Simulation summary

Crystal; Case; Functional; Remark; Result
one Mg atom on suspended single-layer 1H-MoSe₂ with a vacancy cluster of one Mo plus its six nearest-neighbour Se atoms; -; rev-vdW-DF2 on r2SCAN+rVV10 geometries; "the same calculation in r2SCAN+rVV10 missed its lab check; the empty opening is metastable"; "binding energy at the most stable site, relative to the free atom (positive = bound) 3.59 eV; energy at the most stable site relative to an adatom on the pristine sheet -3.25 eV"
gas-phase reaction CH3CH(CH3)NCHCHNC(CH2)CH3 → CH3C(CH2)NCHCHNH + CH3CHCH2; -; ωB97M-V//PBE0-D3(BJ); not checked against measurements; Δ_rH(298 K) 93.0 kJ mol⁻¹
monoclinic HfO₂, space group P21/c, anion-doped with nitrogen (3.12% of anion sites) and containing 1.56% compensating oxygen vacancies; epitaxially constrained to the polar phase's -2% biaxially strained (111) plane, in its own most stable orientation, Hf₃₂O₆₁N₂ cell; r2SCAN+rVV10; the monoclinic phase is strongly distorted; "Bader charge of Hf (average) 2.71 e; Bader charge of N (average) -1.75 e; Bader charge of O (average) -1.36 e"
a free-standing (111) film of 3 cation layers cut from polar orthorhombic (Pca21) Hf0.5Zr0.5O2; polar axis c, Hf and Zr in alternate planes, bare; r2SCAN+rVV10; not checked against measurements; "mean nearest-neighbor cation–anion distance in cation layer 1 from the polarization's positive face 2.104 Å; mean nearest-neighbor cation–anion distance in cation layer 2 from the polarization's positive face 2.132 Å; mean nearest-neighbor cation–anion distance in cation layer 3 from the polarization's positive face 2.115 Å"